DFT results

compound	symmetry	theory	remark	result
PdZnTeO6	#163	r²SCAN+SOC	-	intrinsic Seebeck coefficient along the a axis at 900 K -498 μV K⁻¹; Seebeck coefficient along c at zero doping and T = 900 K 231 μV K⁻¹
ordered Mg0.25Cd0.75O	#65	r²SCAN+SOC	The undoped crystal's own electrons and holes change the coefficient by 10 μV/K or more up to 10¹⁸ per cm³ at 600 K and up to 10¹⁹ at 900 K, and the second set's often at heavier doping and lower temperature too. Those values, of which some even have their sign reversed, hang on the gap, and on giving electrons and holes the same relaxation time. r2SCAN usually makes a gap too narrow. HSE06 gives these bands a gap of 1.33 eV	Seebeck coefficient along c at zero doping and T = 300 K -610 μV K⁻¹; Seebeck coefficient along c at zero doping and T = 600 K -235 μV K⁻¹; Seebeck coefficient along c at zero doping and T = 900 K -131 μV K⁻¹
InZn3AgS5	#1	r²SCAN+SOC	-	Seebeck coefficient α (undoped, direction of maximum σ, T = 900 K) -799 μV K⁻¹; undoped Seebeck coefficient along the second-best conducting direction at 900 K -701 μV K⁻¹; 900 K undoped thermopower along the axis of third-highest σ -902 μV K⁻¹
Al4ZnAs4Se	#160	r²SCAN+SOC	-	intrinsic Seebeck coefficient along the a axis at 900 K -449 μV K⁻¹; Seebeck coefficient along c at zero doping and T = 900 K -802 μV K⁻¹
Pt2PdMgO6	#65	r²SCAN+SOC	The undoped crystal's own electrons and holes change the coefficient by 10 μV/K or more up to 10¹⁹ per cm³ at 900 K, and the second set's often at heavier doping and lower temperature too. Those values hang on the gap, and on giving electrons and holes the same relaxation time. r2SCAN usually makes a gap too narrow. HSE06 gives these bands a gap of 2.18 eV	intrinsic Seebeck coefficient along the a axis at 600 K -772 μV K⁻¹; intrinsic Seebeck coefficient along the a axis at 900 K -587 μV K⁻¹; intrinsic b-axis thermopower at 600 K -697 μV K⁻¹; intrinsic b-axis thermopower at 900 K -585 μV K⁻¹; Seebeck coefficient along c at zero doping and T = 600 K 617 μV K⁻¹; Seebeck coefficient along c at zero doping and T = 900 K 418 μV K⁻¹
Cd2HgO3	#166	HSE06+SOC	-	intrinsic Seebeck coefficient along the a axis at 900 K -392 μV K⁻¹; Seebeck coefficient along c at zero doping and T = 900 K -568 μV K⁻¹
RhAsP	#14	r²SCAN+SOC	The undoped crystal's own electrons and holes change the coefficient by 10 μV/K or more up to 10¹⁸ per cm³ at 600 K and up to 10¹⁹ at 900 K, and the second set's often at heavier doping and lower temperature too. Those values hang on the gap, and on giving electrons and holes the same relaxation time. r2SCAN usually makes a gap too narrow. HSE06 gives these bands a gap of 0.87 eV	300 K undoped thermopower along the axis of third-highest σ 224 μV K⁻¹; 600 K undoped thermopower along the axis of third-highest σ 46 μV K⁻¹; 900 K undoped thermopower along the axis of third-highest σ 46 μV K⁻¹
ordered Bi2Te1.5Se1.5	#8	r²SCAN+SOC	The undoped crystal's own electrons and holes change the coefficient by 10 μV/K or more up to 10¹⁸ per cm³ at 300 K, up to 10¹⁹ at 600 K and up to 10²⁰ at 900 K, and the second set's often at heavier doping and lower temperature too. Those values, of which some even have their sign reversed, hang on the gap, and on giving electrons and holes the same relaxation time. r2SCAN usually makes a gap too narrow. HSE06 gives these bands a gap of 0.21 eV	Seebeck coefficient α (undoped, direction of maximum σ, T = 300 K) -23 μV K⁻¹; Seebeck coefficient α (undoped, direction of maximum σ, T = 600 K) -31 μV K⁻¹; Seebeck coefficient α (undoped, direction of maximum σ, T = 900 K) -38 μV K⁻¹; undoped Seebeck coefficient along the second-best conducting direction at 300 K -43 μV K⁻¹; undoped Seebeck coefficient along the second-best conducting direction at 600 K -52 μV K⁻¹; undoped Seebeck coefficient along the second-best conducting direction at 900 K -57 μV K⁻¹
AgTmTe2	#113	r²SCAN+SOC	The undoped crystal's own electrons and holes change the coefficient by 10 μV/K or more up to 10¹⁸ per cm³ at 900 K, and the second set's often at heavier doping and lower temperature too. Those values hang on the gap, and on giving electrons and holes the same relaxation time. r2SCAN usually makes a gap too narrow. In the DFT code and without spin-orbit coupling, HSE06 gives these bands a gap of 1.40 eV	undoped Seebeck coefficient at 600 K 141 μV K⁻¹; undoped Seebeck coefficient at 900 K 67 μV K⁻¹
GaAg2BO4	#82	r²SCAN+SOC	The undoped crystal's own electrons and holes change the coefficient by 10 μV/K or more up to 10¹⁸ per cm³ at 600 K and up to 10¹⁹ at 900 K, and the second set's often at heavier doping and lower temperature too. Those values, of which some even have their sign reversed, hang on the gap, and on giving electrons and holes the same relaxation time. r2SCAN usually makes a gap too narrow. HSE06 gives these bands a gap of 2.03 eV	intrinsic Seebeck coefficient along the a axis at 600 K -598 μV K⁻¹; intrinsic Seebeck coefficient along the a axis at 900 K -405 μV K⁻¹; Seebeck coefficient along c at zero doping and T = 600 K -636 μV K⁻¹; Seebeck coefficient along c at zero doping and T = 900 K -430 μV K⁻¹
InZnAgTe3	#8	r²SCAN+SOC	The undoped crystal's own electrons and holes change the coefficient by 10 μV/K or more up to 10¹⁸ per cm³ at 600 K and up to 10¹⁹ at 900 K, and the second set's often at heavier doping and lower temperature too. Those values hang on the gap, and on giving electrons and holes the same relaxation time. r2SCAN usually makes a gap too narrow. HSE06 gives these bands a gap of 0.87 eV	undoped Seebeck coefficient at 300 K -465 μV K⁻¹; undoped Seebeck coefficient at 600 K -253 μV K⁻¹; undoped Seebeck coefficient at 900 K -176 μV K⁻¹
MgTb2Ge2	#127	r²SCAN+SOC	The undoped crystal's own electrons and holes change the coefficient by 10 μV/K or more up to 10²¹ per cm³ at 300 K, up to 10²¹ at 600 K and up to 10²¹ at 900 K, and the second set's often at heavier doping and lower temperature too. Those values hang on the overlap, and on giving electrons and holes the same relaxation time. r2SCAN can close a real gap. In the DFT code and without spin-orbit coupling, HSE06 gives these bands no gap	undoped Seebeck coefficient at 300 K 3 μV K⁻¹; undoped Seebeck coefficient at 600 K 5 μV K⁻¹; undoped Seebeck coefficient at 900 K 6 μV K⁻¹
GaRh5Sc2B2	#127	r²SCAN+SOC	The undoped crystal's own electrons and holes change the coefficient by 10 μV/K or more up to 10²¹ per cm³ at 300 K, up to 10²¹ at 600 K and up to 10²¹ at 900 K, and the second set's often at heavier doping and lower temperature too. Those values hang on the overlap, and on giving electrons and holes the same relaxation time. r2SCAN can close a real gap. HSE06 gives these bands no gap	undoped Seebeck coefficient at 300 K 23 μV K⁻¹; undoped Seebeck coefficient at 600 K 36 μV K⁻¹; undoped Seebeck coefficient at 900 K 37 μV K⁻¹
InMg2AgSe4	#121	r²SCAN+SOC	-	undoped Seebeck coefficient at 900 K -749 μV K⁻¹
Ag3Y3TeS8	#166	r²SCAN+SOC	-	intrinsic Seebeck coefficient along the a axis at 900 K -223 μV K⁻¹; Seebeck coefficient along c at zero doping and T = 900 K 156 μV K⁻¹
Sb2S3	#166	r²SCAN+SOC	The undoped crystal's own electrons and holes change the coefficient by 10 μV/K or more up to 10¹⁸ per cm³ at 600 K and up to 10¹⁹ at 900 K, and the second set's often at heavier doping and lower temperature too. Those values hang on the gap, and on giving electrons and holes the same relaxation time. r2SCAN usually makes a gap too narrow. HSE06 gives these bands a gap of 0.70 eV	undoped Seebeck coefficient at 300 K -304 μV K⁻¹; undoped Seebeck coefficient at 600 K -88 μV K⁻¹; undoped Seebeck coefficient at 900 K -36 μV K⁻¹
Cu2ZrTeSe2	C2/m	r²SCAN+SOC	The undoped crystal's own electrons and holes change the coefficient by 10 μV/K or more up to 10¹⁸ per cm³ at 300 K, up to 10¹⁹ at 600 K and up to 10²⁰ at 900 K, and the second set's often at heavier doping and lower temperature too. Those values hang on the gap, and on giving electrons and holes the same relaxation time. r2SCAN usually makes a gap too narrow. HSE06 gives these bands a gap of 0.57 eV	undoped Seebeck coefficient at 300 K 186 μV K⁻¹; undoped Seebeck coefficient at 600 K 110 μV K⁻¹; undoped Seebeck coefficient at 900 K 79 μV K⁻¹
ReTe2	#2	HSE06+SOC	-	Seebeck coefficient α (undoped, direction of maximum σ, T = 600 K) 325 μV K⁻¹; Seebeck coefficient α (undoped, direction of maximum σ, T = 900 K) 249 μV K⁻¹; undoped Seebeck coefficient along the second-best conducting direction at 600 K 228 μV K⁻¹; undoped Seebeck coefficient along the second-best conducting direction at 900 K 202 μV K⁻¹; 600 K undoped thermopower along the axis of third-highest σ 184 μV K⁻¹; 900 K undoped thermopower along the axis of third-highest σ 154 μV K⁻¹
YbCd2Sb2	P-3m1	r²SCAN+SOC	The undoped crystal's own electrons and holes change the coefficient by 10 μV/K or more up to 10²¹ per cm³ at 300 K, up to 10²¹ at 600 K and up to 10²¹ at 900 K, and the second set's often at heavier doping and lower temperature too. Those values, of which some even have their sign reversed, hang on the overlap, and on giving electrons and holes the same relaxation time. r2SCAN can close a real gap	undoped Seebeck coefficient at 300 K -46 μV K⁻¹; undoped Seebeck coefficient at 600 K -69 μV K⁻¹; undoped Seebeck coefficient at 900 K -76 μV K⁻¹
InGa2Sb3	Cc	HSE06+SOC	-	Seebeck coefficient α (undoped, direction of maximum σ, T = 300 K) -536 μV K⁻¹; Seebeck coefficient α (undoped, direction of maximum σ, T = 600 K) -267 μV K⁻¹; Seebeck coefficient α (undoped, direction of maximum σ, T = 900 K) -216 μV K⁻¹; undoped Seebeck coefficient along the second-best conducting direction at 300 K -519 μV K⁻¹; undoped Seebeck coefficient along the second-best conducting direction at 600 K -265 μV K⁻¹; undoped Seebeck coefficient along the second-best conducting direction at 900 K -206 μV K⁻¹
PbCdCa	#189	HSE06+SOC	-	undoped Seebeck coefficient at 300 K -29 μV K⁻¹; undoped Seebeck coefficient at 600 K -49 μV K⁻¹; undoped Seebeck coefficient at 900 K -58 μV K⁻¹
Ag3AsSe4	#121	r²SCAN+SOC	The undoped crystal's own electrons and holes change the coefficient by 10 μV/K or more up to 10¹⁹ per cm³ at 300 K, up to 10²⁰ at 600 K and up to 10²⁰ at 900 K, and the second set's often at heavier doping and lower temperature too. Those values, of which some even have their sign reversed, hang on the gap, and on giving electrons and holes the same relaxation time. r2SCAN usually makes a gap too narrow. HSE06 gives these bands a gap of 0.56 eV	intrinsic Seebeck coefficient along the a axis at 300 K -68 μV K⁻¹; intrinsic Seebeck coefficient along the a axis at 600 K -61 μV K⁻¹; intrinsic Seebeck coefficient along the a axis at 900 K -62 μV K⁻¹; Seebeck coefficient along c at zero doping and T = 300 K -55 μV K⁻¹; Seebeck coefficient along c at zero doping and T = 600 K -45 μV K⁻¹; Seebeck coefficient along c at zero doping and T = 900 K -9 μV K⁻¹
wurtzite ZnTe	-	r²SCAN+SOC	-	intrinsic Seebeck coefficient along the a axis at 900 K -557 μV K⁻¹; Seebeck coefficient along c at zero doping and T = 900 K -521 μV K⁻¹
Sr6P3N	#148	r²SCAN+SOC	The undoped crystal's own electrons and holes change the coefficient by 10 μV/K or more up to 10¹⁹ per cm³ at 900 K, and the second set's often at heavier doping and lower temperature too. Those values hang on the gap, and on giving electrons and holes the same relaxation time. r2SCAN usually makes a gap too narrow. HSE06 gives these bands a gap of 1.54 eV; The holes are so heavy that they may hop rather than move in bands, which the calculation assumes	undoped Seebeck coefficient at 900 K -641 μV K⁻¹